{"formula": "SiHF3* on Si-terminated t-WSi2(112)", "xc": "rev-vdW-DF2", "longest F-Si bond length within the adsorbate [Å]": 1.59, "Si-H bond length within the adsorbate [Å]": 1.47}